When Rb2Pd(NO2)2Cl2 [Cmce] is calculated with r2SCAN, the m_e* is 2.50 m_e.
When BaLaBi₂S₆ [P2₁/c] is calculated with r2SCAN+rVV10, the m_e* is 0.58 m_e.